Relaxed structures from a DFT study of N on O's site near the interface of SiO2 on the polar faces of GaN

They can include metastable forms and reference structures, such as a clean host or a free molecule. Learned potentials proposed many of the starting structures, and made any amorphous part.

A periodic cell (Ga79H6N76O72Si33, charge +2, net moment 1 μB), relaxed in HSE06:
266
Lattice="11.4786 0 0 -0.4415 11.4701 0 0.483 -0.349 25.1699" pbc="T T T"
N 2.287 8.847 0.442
N 8.442 7.203 0.513
N 4.576 11.111 0.601
N 9.365 4.182 0.701
N 6.232 4.88 0.745
N 3.21 5.732 0.711
N 0.104 6.478 0.714
N 5.396 8.012 0.684
N 0.994 3.466 0.847
N 10.692 9.56 0.824
N 7.703 10.35 0.849
N 1.87 0.455 0.852
N 10.296 1.188 0.906
N 7.179 1.924 0.898
N 4.093 2.72 0.967
Ga 10.238 7.731 1.24
Ga 4.058 9.347 1.205
Ga 3.701 0.88 1.335
Ga 11.106 4.737 1.347
Ga 7.997 5.431 1.252
Ga 1.865 7.059 1.25
Ga 7.181 8.545 1.313
Ga 1.01 10.085 1.308
Ga 6.739 0.111 1.37
Ga 8.959 2.431 1.423
Ga 2.747 3.996 1.421
Ga 4.982 6.204 1.357
Ga 0.546 1.702 1.487
Ga 5.862 3.185 1.514
Ga 9.438 10.888 1.48
N 8.043 5.49 3.25
N 1.883 7.041 3.241
N 10.235 7.769 3.236
N 4.076 9.312 3.213
N 6.735 0.115 3.338
N 3.662 0.885 3.325
N 11.13 4.719 3.312
N 4.971 6.252 3.304
N 7.174 8.529 3.272
N 1.005 10.063 3.275
N 0.566 1.673 3.413
N 8.934 2.433 3.381
N 5.852 3.186 3.432
N 2.75 3.974 3.36
N 9.401 10.84 3.409
Ga 1.897 0.369 3.948
Ga 9.361 4.233 3.948
Ga 3.202 5.764 3.933
Ga 0.107 6.516 3.887
Ga 8.493 7.253 3.923
Ga 5.4 8.043 3.909
Ga 2.335 8.808 3.915
Ga 10.727 9.532 3.931
Ga 4.529 11.072 3.945
Ga 10.273 1.162 4.008
Ga 7.175 1.892 3.994
Ga 4.068 2.672 3.987
Ga 0.985 3.468 3.982
Ga 6.301 4.99 3.966
Ga 7.621 10.307 3.954
N 1.878 0.373 5.905
N 7.157 1.906 5.933
N 4.061 2.686 5.94
N 0.982 3.456 5.915
N 9.355 4.236 5.901
N 6.289 4.993 5.915
N 3.214 5.754 5.882
N 0.111 6.513 5.863
N 8.49 7.267 5.888
N 5.411 8.039 5.885
N 2.335 8.818 5.88
N 10.729 9.546 5.886
N 7.619 10.313 5.911
N 4.529 11.08 5.912
N 10.268 1.154 5.957
Ga 3.634 0.887 6.537
Ga 0.575 1.667 6.546
Ga 8.919 2.446 6.523
Ga 5.841 3.21 6.542
Ga 2.733 3.988 6.543
Ga 11.129 4.726 6.516
Ga 1.888 7.029 6.487
Ga 10.252 7.782 6.521
Ga 9.395 10.811 6.529
Ga 6.739 0.12 6.55
Ga 8.035 5.502 6.578
Ga 4.966 6.263 6.558
Ga 7.171 8.54 6.555
Ga 4.096 9.302 6.555
Ga 0.996 10.072 6.552
N 8.904 2.443 8.45
N 1.915 7.027 8.415
N 6.752 0.124 8.506
N 3.628 0.89 8.49
N 0.588 1.66 8.5
N 5.832 3.215 8.49
N 2.703 3.998 8.484
N 11.126 4.702 8.458
N 8.018 5.496 8.539
N 4.976 6.255 8.521
N 10.25 7.783 8.475
N 7.187 8.544 8.519
N 4.115 9.299 8.533
N 0.998 10.076 8.528
N 9.418 10.795 8.48
Ga 10.253 1.159 8.992
Ga 4.039 2.718 9.044
Ga 0.146 6.503 8.984
Ga 7.151 1.93 9.117
Ga 9.359 4.208 9.114
Ga 2.318 8.779 9.108
Ga 4.536 11.118 9.093
Ga 1.885 0.383 9.187
Ga 0.962 3.446 9.173
Ga 6.255 4.968 9.229
Ga 3.202 5.756 9.165
Ga 8.5 7.266 9.181
Ga 5.454 8.006 9.182
Ga 10.732 9.527 9.184
Ga 7.66 10.327 9.154
N 0.211 6.506 10.848
N 10.218 1.173 10.866
N 3.978 2.751 10.933
N 7.11 1.936 11.066
N 9.344 4.198 11.052
N 3.214 5.752 11.092
N 2.358 8.788 11.057
N 7.726 10.359 11.106
N 4.519 11.137 11.082
N 1.905 0.394 11.238
N 0.884 3.419 11.194
N 6.208 4.942 11.242
N 8.499 7.255 11.153
N 5.476 8.037 11.201
N 10.777 9.473 11.236
Ga 4.118 9.321 11.415
Ga 3.715 1.028 11.644
Ga 8.908 2.406 11.633
Ga 11.088 4.833 11.594
Ga 9.527 10.903 11.649
Ga 6.777 0.146 11.693
Ga 0.415 1.566 11.683
Ga 5.713 3.107 11.714
Ga 10.332 7.577 11.654
Ga 2.7 3.984 11.779
Ga 8.01 5.439 11.767
Ga 1.878 6.989 11.751
Ga 1.083 10.028 11.848
Ga 4.906 6.256 11.937
Ga 7.264 8.601 11.857
O 10.621 6.054 13.041
O 10.991 0.361 13.147
O 4.916 2.073 13.207
H 2.72 3.907 13.309
H 1.655 6.978 13.27
O 8.943 1.995 13.396
O 6.141 11.22 13.429
O 8.19 5.318 13.556
O 1.585 9.848 13.61
O 7.428 8.912 13.654
O 4.787 6.407 13.764
Si 9.848 0.952 14.211
Si 9.607 5.591 14.244
Si 7.122 10.335 14.347
O 8.526 11.124 14.655
Si 4.989 2.469 14.794
O 6.083 3.665 14.897
O 3.133 8.029 14.949
O 10.165 4.264 14.953
Si 2.238 9.344 14.95
Si 3.956 6.615 15.123
N 3.584 10.498 15.243
O 3.533 2.885 15.349
O 2.84 5.443 15.298
O 9.631 6.835 15.282
O 10.582 1.689 15.44
O 5.486 1.225 15.719
O 0.997 3.474 15.675
O 6.223 10.246 15.724
Si 10.902 3.208 15.924
Si 2.502 3.993 15.938
O 7.409 5.819 16.057
Si 4.987 11.162 16.14
Si 6.811 4.303 16.203
O 1.391 9.512 16.27
O 4.809 6.754 16.524
Si 8.543 6.936 16.463
O 7.915 3.26 16.735
O 8.177 8.507 16.689
O 10.434 9.906 16.928
O 5.647 4.43 17.326
O 10.37 3.35 17.46
O 2.633 4.115 17.515
Si 0.419 9.586 17.56
Si 8.959 9.639 17.558
O 4.434 10.864 17.597
O 8.029 10.949 17.767
Si 5.294 5.923 17.866
O 9.144 6.469 17.885
Si 8.856 3.196 18.067
O 0.486 8.165 18.334
O 0.941 10.79 18.516
O 6.625 6.425 18.688
O 8.649 1.814 18.861
Si 2.759 4.87 18.921
O 4.073 5.825 18.908
Si 8.05 0.34 19.099
O 8.382 4.359 19.096
Si 8.158 5.966 19.075
O 9.331 9.175 19.064
Si 4.951 -0.145 19.172
O 1.474 5.809 19.195
O 6.466 0.362 19.328
O 4 1.148 19.341
Si 0.991 7.292 19.614
O 2.919 3.664 19.959
O 4.08 10.024 20.047
Si 1.225 -0.135 20.051
O 2.267 8.064 20.231
O 1.637 1.414 20.261
Si 3.114 2.112 20.316
Si 9.459 10.084 20.407
O 8.207 11.095 20.422
O 8.614 6.616 20.469
O 10.739 11.058 20.471
O 11.248 7.105 20.676
Si 2.888 9.369 20.954
O 1.737 10.497 21.038
Si 9.786 7.342 21.319
O 9.525 8.93 21.515
O 3.918 2.203 21.706
O 5.342 0.057 22.331
O 3.237 8.919 22.476
Si 4.81 1.481 22.822
O 9.657 6.736 22.839
O 5.719 8.953 23.404
O 4.925 4.494 23.488
O 11.057 4.573 23.547
O 1.122 7.63 23.516
O 6.014 2.244 23.596
O 9.762 2.221 23.624
O 8.357 4.416 23.644
O 2.325 5.029 23.559
O 1.108 1.17 23.741
O 6.961 6.555 23.655
O 7.773 -0.258 23.822
O 4.258 6.916 23.81
O 8.302 8.623 23.837
Si 2.283 8.684 23.785
O 9.893 10.642 23.841
Ga 5.589 10.693 23.763
Ga 0.76 5.88 23.915
Si 8.514 7.037 23.94
O 1.633 10.181 23.88
O 3.69 1.007 23.964
Si 9.782 3.76 24.042
Ga 6.595 4.008 23.955
Ga 10.84 0.884 24.093
Si 3.772 5.382 24.079
Si 5.725 7.553 24.08
Si 8.429 10.155 24.248
Si 2.298 0.26 24.26
H 7.633 1.543 25.043
H 1.486 3.062 24.994
H 11.121 9.333 24.979
H 4.666 2.393 25.123

A periodic cell (Ga158H12N151O145Si66, charge +1, net moment 2 μB), relaxed in HSE06:
532
Lattice="11.0371 11.4701 0 -11.9201 11.4701 0 0.483 -0.349 25.1699" pbc="T T T"
N -9.176 8.861 0.446
N -3.023 7.218 0.52
N 2.301 8.86 0.452
N -3.464 18.688 0.516
N -6.888 11.126 0.616
N 4.59 11.126 0.615
N -2.1 4.195 0.708
N 3.222 5.744 0.722
N 0.117 6.491 0.728
N -6.069 8.024 0.699
N 5.409 8.025 0.696
N -2.541 15.666 0.707
N 2.781 17.214 0.723
N -0.323 17.962 0.726
N -0.772 9.575 0.836
N -5.674 16.362 0.752
N 5.804 16.362 0.755
N -1.213 21.046 0.832
N -1.169 1.201 0.915
N 1.007 3.479 0.857
N -3.762 10.365 0.858
N 7.716 10.364 0.855
N -10.032 11.941 0.854
N 1.443 11.939 0.862
N -1.611 12.672 0.916
N -4.727 13.407 0.907
N 6.752 13.407 0.909
N 0.566 14.949 0.858
N -7.813 14.201 0.973
N 3.666 14.202 0.978
Ga -7.408 9.36 1.226
Ga 4.072 9.36 1.226
Ga -3.468 5.444 1.271
Ga 1.879 7.07 1.272
Ga -1.227 7.746 1.261
Ga -4.284 8.559 1.334
Ga 7.197 8.558 1.331
Ga -10.452 10.1 1.321
Ga 1.024 10.098 1.328
Ga -3.909 16.915 1.268
Ga 1.439 18.544 1.27
Ga -1.667 19.218 1.259
Ga -2.505 2.444 1.443
Ga 2.761 4.005 1.439
Ga -0.359 4.749 1.369
Ga 4.996 6.213 1.374
Ga -5.166 11.596 1.394
Ga 6.313 11.595 1.393
Ga -8.205 12.364 1.36
Ga 3.273 12.364 1.36
Ga -2.948 13.916 1.442
Ga 2.319 15.478 1.442
Ga -0.8 16.222 1.367
Ga 4.554 17.685 1.377
Ga 0.561 1.713 1.503
Ga -2.028 10.901 1.499
Ga 9.453 10.9 1.497
Ga 0.118 13.186 1.506
Ga -6.045 14.667 1.529
Ga 5.435 14.667 1.533
N -1.232 7.783 3.248
N -7.392 9.326 3.225
N 4.088 9.326 3.226
N -1.673 19.255 3.247
N -0.337 4.732 3.325
N -3.424 5.504 3.26
N -6.497 6.265 3.317
N 4.982 6.265 3.315
N 1.894 7.054 3.254
N -4.294 8.544 3.284
N 7.186 8.544 3.283
N 1.017 10.077 3.288
N -8.246 12.369 3.337
N 3.232 12.369 3.339
N -0.778 16.204 3.324
N -3.865 16.976 3.258
N 1.453 18.526 3.252
N 0.576 21.548 3.283
N 0.579 1.686 3.423
N 2.762 3.986 3.372
N -2.066 10.854 3.421
N 9.414 10.854 3.42
N -5.174 11.6 3.352
N 6.306 11.599 3.352
N 0.136 13.157 3.425
N -2.974 13.918 3.393
N 8.506 13.917 3.394
N -6.057 14.671 3.442
N 5.422 14.671 3.445
N 2.321 15.458 3.374
Ga 3.212 5.778 3.946
Ga 0.115 6.53 3.902
Ga -2.977 7.269 3.936
Ga -6.07 8.058 3.924
Ga 5.411 8.057 3.922
Ga -9.134 8.824 3.93
Ga 2.345 8.822 3.929
Ga -0.743 9.548 3.945
Ga 2.77 17.251 3.948
Ga -0.325 18.002 3.903
Ga -3.417 18.739 3.935
Ga -1.182 21.019 3.946
Ga -1.194 1.178 4.024
Ga 0.995 3.482 3.996
Ga -2.109 4.249 3.964
Ga -5.168 5.007 3.981
Ga -3.849 10.323 3.97
Ga 7.633 10.323 3.969
Ga -6.94 11.087 3.961
Ga 4.54 11.087 3.96
Ga -10.013 11.854 3.965
Ga 1.465 11.856 3.964
Ga -1.638 12.65 4.022
Ga -4.735 13.38 4.009
Ga 6.745 13.379 4.01
Ga -7.841 14.158 4.001
Ga 3.637 14.16 4.002
Ga 0.553 14.955 3.996
Ga -2.55 15.72 3.962
Ga -5.608 16.476 3.978
N 0.994 3.466 5.928
N -2.112 4.248 5.915
N 3.225 5.765 5.893
N 0.122 6.524 5.876
N -2.978 7.279 5.899
N -6.058 8.053 5.896
N 5.424 8.052 5.897
N -9.131 8.831 5.893
N 2.347 8.829 5.893
N -0.738 9.558 5.898
N -3.848 10.326 5.925
N 7.633 10.325 5.926
N -6.937 11.092 5.925
N 4.542 11.092 5.927
N -10.029 11.854 5.918
N 1.449 11.855 5.919
N -4.75 13.39 5.945
N 6.729 13.389 5.947
N 0.552 14.939 5.927
N -2.552 15.72 5.913
N -5.618 16.476 5.925
N 5.859 16.477 5.928
N 2.784 17.238 5.895
N -0.318 17.997 5.877
N -3.417 18.75 5.9
N -1.176 21.03 5.9
N -1.64 12.637 5.968
N 9.841 12.636 5.972
N -7.847 14.167 5.952
N 3.632 14.169 5.954
Ga -0.335 4.733 6.524
Ga 1.901 7.037 6.495
Ga -1.214 7.791 6.529
Ga -2.07 10.822 6.535
Ga 9.412 10.821 6.541
Ga 3.206 12.368 6.545
Ga -2.986 13.928 6.531
Ga 8.494 13.926 6.533
Ga -6.066 14.69 6.549
Ga 2.305 15.471 6.55
Ga -0.777 16.207 6.525
Ga 1.461 18.512 6.5
Ga -1.652 19.264 6.532
Ga 0.592 1.675 6.559
Ga 2.747 3.996 6.55
Ga -3.43 5.512 6.586
Ga 4.981 6.272 6.563
Ga -4.296 8.55 6.563
Ga 7.188 8.55 6.563
Ga -7.37 9.313 6.569
Ga 4.11 9.312 6.562
Ga 1.009 10.082 6.558
Ga -5.169 11.602 6.561
Ga 6.314 11.601 6.559
Ga -8.272 12.366 6.55
Ga 0.146 13.149 6.553
Ga 5.414 14.691 6.55
Ga -3.87 16.983 6.585
Ga 4.538 17.745 6.568
Ga 0.571 21.553 6.568
N 1.923 7.04 8.425
N 1.485 18.514 8.429
N 0.605 1.667 8.517
N 2.715 4.009 8.493
N -0.342 4.712 8.47
N 4.986 6.267 8.53
N -1.221 7.794 8.485
N -4.285 8.556 8.529
N 7.199 8.557 8.532
N -7.354 9.314 8.546
N 4.125 9.311 8.546
N 1.008 10.088 8.537
N -2.05 10.81 8.487
N 9.431 10.808 8.495
N -5.159 11.608 8.519
N 6.323 11.606 8.519
N -8.28 12.371 8.503
N 3.197 12.373 8.502
N 0.156 13.142 8.511
N -3.004 13.926 8.459
N 8.475 13.924 8.463
N -6.079 14.698 8.499
N 5.402 14.698 8.501
N 2.273 15.481 8.493
N -0.783 16.186 8.47
N 4.544 17.741 8.533
N -1.658 19.267 8.488
N 0.572 21.56 8.545
N -3.45 5.508 8.552
N -3.891 16.979 8.55
Ga 0.153 6.515 8.987
Ga -1.66 12.643 8.999
Ga 9.826 12.643 9.001
Ga 3.607 14.204 9.046
Ga -0.284 17.99 8.993
Ga -2.111 4.221 9.12
Ga 2.325 8.791 9.111
Ga -6.935 11.131 9.114
Ga 4.547 11.132 9.095
Ga -4.759 13.418 9.12
Ga 6.72 13.415 9.122
Ga -7.873 14.196 9.053
Ga -2.551 15.691 9.12
Ga 1.889 20.264 9.132
Ga 0.973 3.458 9.175
Ga 3.212 5.768 9.165
Ga -2.974 7.282 9.187
Ga -6.02 8.024 9.197
Ga 5.465 8.017 9.183
Ga -0.742 9.541 9.183
Ga -3.811 10.34 9.154
Ga 7.672 10.341 9.162
Ga -10.015 11.863 9.216
Ga 1.451 11.866 9.186
Ga 0.53 14.932 9.173
Ga -5.655 16.451 9.231
Ga 5.821 16.456 9.233
Ga 2.77 17.243 9.172
Ga -3.407 18.75 9.188
Ga -1.172 21.012 9.197
N 0.216 6.517 10.856
N -1.694 12.653 10.877
N 9.791 12.656 10.878
N -7.934 14.229 10.94
N 3.546 14.231 10.938
N -0.22 17.99 10.86
N -2.128 4.208 11.062
N 3.223 5.767 11.095
N 2.366 8.801 11.067
N -3.74 10.368 11.102
N 7.735 10.372 11.121
N -6.946 11.149 11.1
N 4.528 11.147 11.089
N -4.797 13.427 11.069
N 6.679 13.416 11.075
N -2.565 15.677 11.06
N 2.784 17.232 11.098
N 1.93 20.269 11.081
N 0.895 3.431 11.2
N -2.975 7.271 11.166
N 5.486 8.047 11.209
N -5.996 8.051 11.219
N -0.695 9.483 11.236
N 1.47 11.874 11.248
N 0.454 14.899 11.2
N -5.702 16.424 11.249
N 5.773 16.425 11.25
N -3.409 18.736 11.168
N -1.129 20.957 11.245
N -9.991 11.875 11.272
Ga 4.128 9.331 11.408
Ga -7.353 9.339 11.456
Ga -0.38 4.84 11.594
Ga -1.14 7.591 11.646
Ga 3.28 12.508 11.637
Ga -3.002 13.887 11.648
Ga 8.479 13.885 11.639
Ga -0.82 16.315 11.594
Ga 0.438 1.575 11.685
Ga -1.949 10.91 11.659
Ga 9.545 10.912 11.654
Ga -5.123 11.63 11.684
Ga 6.345 11.627 11.699
Ga -8.177 12.514 11.716
Ga -0.019 13.05 11.677
Ga -6.202 14.586 11.715
Ga 5.281 14.591 11.712
Ga -1.57 19.066 11.658
Ga 2.713 3.993 11.777
Ga -3.463 5.453 11.765
Ga 1.886 6.997 11.75
Ga 1.083 10.037 11.846
Ga 2.269 15.47 11.782
Ga -3.898 16.916 11.768
Ga 1.451 18.471 11.774
Ga 4.916 6.263 11.934
Ga -4.211 8.623 11.874
Ga 7.275 8.611 11.861
Ga 0.66 21.504 11.913
Ga 4.47 17.741 11.954
O -1.293 17.518 13.048
O -0.845 6.048 13.051
O -0.952 11.801 13.163
O 10.542 11.833 13.161
O -7.039 13.536 13.203
O 4.482 13.552 13.213
H 2.723 3.939 13.308
H 1.661 6.99 13.27
H 2.283 15.38 13.313
H 1.235 18.41 13.289
O 6.138 11.232 13.44
O -5.259 11.333 13.429
O -2.953 13.479 13.413
O 8.497 13.469 13.406
O -3.29 5.337 13.557
O 1.551 9.848 13.622
O -3.725 16.772 13.56
O 7.415 8.919 13.666
O -4.064 8.965 13.662
O -9.974 9.771 13.655
O 4.793 6.404 13.768
O 4.346 17.864 13.78
Si -1.87 5.596 14.241
Si -2.081 12.41 14.233
Si 9.404 12.424 14.216
Si -2.307 17.053 14.242
Si 7.117 10.344 14.355
Si -4.394 10.38 14.384
O -2.966 11.139 14.729
O 8.516 11.132 14.672
Si -6.958 13.893 14.808
Si 4.546 13.954 14.794
O 3.15 8.049 14.932
Si 2.243 9.353 14.942
O -5.861 15.107 14.89
O 5.646 15.143 14.902
O -1.342 4.265 14.967
Si -9.094 9.488 14.958
O -7.924 10.622 14.995
O -1.75 15.735 14.97
O 2.705 19.533 14.951
Si 3.955 6.624 15.117
Si 3.495 18.138 15.124
N 3.585 10.518 15.212
O 2.823 5.47 15.302
O -1.84 6.838 15.284
O -8.407 14.38 15.338
O 2.394 16.938 15.317
O -2.301 18.3 15.277
O -1.315 13.156 15.445
O 3.093 14.372 15.351
O -0.907 1.694 15.452
O 0.979 3.499 15.665
O -5.355 10.254 15.694
O 6.216 10.258 15.736
O -6.493 12.666 15.733
O 5.038 12.712 15.729
O 0.56 14.956 15.699
Si -0.587 3.214 15.926
Si 2.488 4.01 15.926
Si -1.013 14.675 15.933
Si 2.065 15.488 15.941
Si -6.723 11.077 15.985
O -4.543 17.304 16.046
O -4.069 5.825 16.058
Si 4.976 11.174 16.131
Si -5.132 15.775 16.176
Si 6.366 15.783 16.206
O 1.438 9.517 16.291
O 1.056 21.041 16.293
O -6.673 6.759 16.533
O 4.797 6.768 16.525
Si -2.935 6.941 16.457
Si -3.392 18.407 16.45
O -3.299 8.509 16.678
O 8.194 8.514 16.687
O 7.47 14.738 16.74
O -4.006 14.76 16.715
O -1.014 9.872 16.887
O -1.44 21.362 16.898
O -6.288 15.905 17.31
O 5.211 15.907 17.335
O -1.111 3.354 17.468
O 2.6 4.137 17.507
Si -2.497 9.645 17.518
Si 9.011 9.642 17.535
O -7.191 10.803 17.506
O -1.56 14.807 17.468
O 2.21 15.581 17.523
Si 0.045 21.071 17.52
Si 0.434 9.572 17.556
O 4.397 10.865 17.58
O -3.401 10.965 17.709
O 8.079 10.957 17.745
Si 5.286 5.924 17.857
O -2.336 6.473 17.882
Si 4.847 17.404 17.865
O -2.794 17.929 17.872
Si -2.628 3.202 18.069
Si -3.086 14.667 18.053
O 0.508 8.15 18.327
O 0.077 19.649 18.317
O -10.555 10.804 18.53
O 0.92 10.78 18.527
O -4.855 6.431 18.691
O 6.613 6.422 18.689
O -3.33 13.287 18.834
Si 2.755 4.865 18.92
O 4.065 5.826 18.901
O 8.195 13.289 18.86
Si 2.32 16.343 18.924
O 3.638 17.292 18.923
O -2.118 9.196 19.031
O 9.367 9.188 19.049
Si -7.022 11.282 19.041
Si -3.908 11.795 19.024
O -3.097 4.366 19.1
Si -3.324 5.974 19.072
Si 7.619 11.801 19.071
O -3.548 15.827 19.096
Si -3.772 17.433 19.068
O 1.472 5.801 19.232
Si 4.503 11.326 19.154
O -5.491 11.76 19.199
O 1.031 17.279 19.189
O 6.03 11.803 19.281
O -7.926 12.607 19.287
O 3.572 12.631 19.334
Si 0.996 7.291 19.624
Si 0.554 18.771 19.597
O 2.935 3.648 19.939
O -7.426 10.026 20.009
O 4.064 10.039 20.046
O 2.469 15.135 19.966
Si -10.696 11.334 20.06
Si 0.767 11.333 20.059
O 2.274 8.064 20.235
O 1.828 19.517 20.244
O 1.656 1.408 20.281
O 1.206 12.876 20.262
Si -8.779 13.562 20.288
Si 2.68 13.584 20.316
Si -2.041 10.105 20.378
Si 9.47 10.091 20.397
O -3.308 11.095 20.363
O 8.203 11.087 20.401
O -2.863 6.625 20.464
O -0.763 11.084 20.477
O 10.733 11.083 20.494
O -3.311 18.091 20.458
O -0.236 7.135 20.678
O -0.68 18.582 20.651
Si -8.589 9.368 20.944
Si 2.882 9.373 20.962
O -9.758 10.476 21.046
O 1.713 10.483 21.044
Si -1.703 7.365 21.317
Si -2.136 18.817 21.307
O -1.984 8.952 21.49
O -2.4 20.405 21.501
O -7.953 13.663 21.666
O 3.492 13.671 21.701
O 4.907 11.529 22.349
O -6.567 11.517 22.352
O -8.228 8.922 22.468
O 3.242 8.924 22.479
O -1.824 6.76 22.835
Si -7.088 12.954 22.812
Si 4.381 12.959 22.829
O -2.266 18.217 22.829
O -5.747 8.965 23.424
O 5.725 8.966 23.418
O 4.935 4.502 23.501
O 1.136 7.644 23.526
O 4.493 15.972 23.501
O 0.697 19.118 23.522
O -1.69 2.24 23.625
O -3.112 4.42 23.646
O -0.418 4.603 23.551
O 2.339 5.047 23.567
O -5.884 13.724 23.579
O -2.128 13.712 23.622
O 5.588 13.726 23.59
O -3.552 15.892 23.647
O -0.855 16.072 23.553
O 1.897 16.515 23.568
O 1.12 1.18 23.745
O -4.504 6.571 23.668
O 6.973 6.573 23.663
O 0.68 12.648 23.745
O 4.272 6.926 23.819
O -3.161 8.642 23.842
O 8.318 8.64 23.837
Si 2.299 8.696 23.802
Ga -5.876 10.704 23.793
O -1.572 10.658 23.846
Ga 5.601 10.706 23.79
O 9.904 10.659 23.842
O -4.132 11.227 23.826
O 7.344 11.225 23.822
O 3.833 18.395 23.82
Si 1.863 20.169 23.787
Ga 0.774 5.895 23.939
O -9.812 10.201 23.878
O 1.658 10.198 23.884
Ga 0.334 17.369 23.936
Si -3.393 18.525 23.947
Si -2.953 7.058 23.954
O -8.224 12.516 23.953
O 3.256 12.502 23.97
Ga -5.313 15.483 23.969
Ga 6.165 15.489 23.975
Ga -0.624 0.898 24.111
Si -1.684 3.777 24.055
Si 3.784 5.393 24.096
Si -5.741 7.566 24.101
Si 5.737 7.567 24.097
Ga -1.066 12.369 24.113
Si -2.124 15.248 24.054
Si 3.343 16.864 24.097
Si -3.036 10.173 24.262
Si 8.442 10.171 24.259
Si 1.871 11.745 24.276
Si -9.602 11.75 24.266
H 1.499 3.074 25.006
H -0.344 9.348 24.991
H 1.059 14.546 25.007
H -0.785 20.818 24.987
H -4.274 13.023 25.053
H 7.206 13.024 25.055
H -7.251 13.867 25.129
H 4.233 13.873 25.135
